Computed values

r2SCAN + SOC predicts that C12H4F4I2N2 in P-1, no. 2 has a r2SCAN gap with the coupling of 2.31 eV.
r²SCAN gives the 119Sn Mössbauer parameters of Ta3Sn in P4/mmm, no. 123 an isomer shift against CaSnO3 or SnO2 (Sn) of 1.28 mm/s, a quadrupole splitting (Sn) of 0.01 mm/s, a field gradient Vzz (Sn) of -0.165 ×10²¹ V/m² and a field gradient's asymmetry (Sn) of 0.00.